Computed values

Compound; System; Method; Remark; QCC C_Q for Zn-67 [MHz]
amorphous InGaZnO4 cooled from the melt at 3 K/ps; "Zn atom (bonded to 4 O; 3.06 Å from the defect) at interstitial H (charge -1; as a hydroxyl; nearest metals Ga at 2.4 Å, Zn at 2.6 Å, Ga at 2.6 Å, In at 2.7 Å and In at 2.9 Å)"; LAK on r²SCAN geometries; "such values missed their lab check; a learned potential made the glass; metals trap two of the electrons, and in HSE06 such forms are almost never as stable as charge +1; includes a lasting rearrangement of the glass"; 17.2